Within r2SCAN+rVV10, C7H9ClN4O in P-1 is found to have a quadrupole coupling size (Cl) of 6.11 MHz and a highest NQR line (Cl) of 3.19 MHz. ScPt2Zn3 in P6/mmm was studied in r²SCAN, where its nearest neighbours (Zn–Zn) equals 2.55 Å, its nearest neighbours (Pt–Zn) equals 2.60 Å and its nearest neighbours (Sc–Pt) equals 2.95 Å. Within r²SCAN, AlGaRh2Mn2Ti2 in P-4m2 is found to have a nearest neighbours (Mn–Ga) of 2.64 Å, a nearest neighbours (Rh–Al) of 2.64 Å, a nearest neighbours (Ti–Mn) of 2.64 Å and a nearest neighbours (Ti–Rh) of 2.64 Å. Within r²SCAN, PtLaPO in P4/nmm is found to have an electrons per atom (filled shells, P 3p) of 3.5, a band centre from the Fermi level (filled shells, P 3p) of -4.66 eV, an electrons per atom (filled shells, O 2p) of 4.7 and a band centre from the Fermi level (filled shells, O 2p) of -4.17 eV. half-Heusler CoMnSb was studied in r²SCAN (remark: metallic, and in good metals electrons carry most of the heat), where its bulk over shear modulus equals 1.68, its longitudinal sound speed equals 4.85 km/s, its transverse sound speed equals 2.79 km/s, its mean sound speed equals 3.10 km/s, its Debye temperature equals 361 K and its minimum lattice thermal conductivity equals 0.89 W/(m K). Within r²SCAN, LaAmS3 in Pnma is found to have a nearest neighbours (Am–S) of 2.81 Å and a nearest neighbours (La–S) of 2.88 Å. Within HSE06, Rb2ZnSnSe4 in I-42m is found to have a calculated least direct gap of 2.79 eV, a calculated band gap with spin-orbit coupling of 2.61 eV and a calculated least direct gap with spin-orbit coupling of 2.65 eV. PtCuIn4 in P4/mmm was studied in r²SCAN, where its shear modulus equals 34.1 GPa, its Young's modulus equals 90.3 GPa, its Poisson ratio equals 0.33, its density equals 9.29 g/cm³, its hydrostatic bulk modulus equals 86.1 GPa and its universal anisotropy index equals 0.03. CaEuCN2Br2 in Cm was studied in r²SCAN, where its mean Bader charge (Ca) equals 1.60 e, its mean Bader charge (Eu) equals 1.57 e, its mean Bader charge (C) equals 1.73 e, its mean Bader charge (N) equals -1.66 e and its mean Bader charge (Br) equals -0.79 e. Within r2SCAN+rVV10, Pa2NaCl11 in Ibam is found to have an energy above hull of 70 meV/atom, a cohesive energy of 4.20 eV/atom, a density of 2.99 g/cm³ and a formation energy with spin-orbit coupling of -2.117 eV/atom. Ni4La3P4 in Immm was studied in r²SCAN, where its unscreened plasma energy of free electrons equals 2.40 eV, its least unscreened plasma energy over polarisations equals 1.28 eV, its lowest plasmon equals 15.81 eV, its sunlight absorbed by an opaque piece equals 52 %, its daylight through a 10 nm film equals 33 % and its width of hyperbolic range equals 0.02 eV. Within r²SCAN, Fe2Cr3N in P41212 is found to have a nearest neighbours (Cr–N) of 1.97 Å and a nearest neighbours (Fe–Fe) of 2.36 Å.